{"formula": "rhombohedral VTaC₂", "sg": "R3̄m", "case": "W replacing Ta, sublattice concentration 1/7", "xc": "WC", "average DOS within approximately ±0.4 eV of the Fermi level [states/eV per atom]": 0.417}
{"formula": "trigonal ZrNbMo₂S₈", "sg": "P3m1", "case": "In replacing Mo (site 2 of 2), sublattice concentration 1/6", "xc": "PBE+D3(BJ)", "average DOS within approximately ±0.4 eV of the Fermi level [states/eV per atom]": 0.406}